crystal	space group	functional	result
Zn₂TaN₃	Cmc2₁	Boltzmann equation in the hybrid HSE06	off-diagonal share of the lattice thermal conductivity at room temperature in an HSE06 BTE calculation 0.87 %; max-to-min anisotropy ratio of the phonon thermal conductivity at room temperature from HSE06 BTE calculations 1.17; κL along the lowest-κL direction (HSE06, 300 K) 20.5 W/m-K; HSE06-BTE average phonon linewidth normalized by frequency at room temperature 0.98 %; HSE06-BTE ⟨κl⟩ at room temperature 21.86 W/m-K
Hf₂TlC MAX phase(101̄0) slab	-	DFT (r2SCAN)	surface energy σ 1.84 J m-2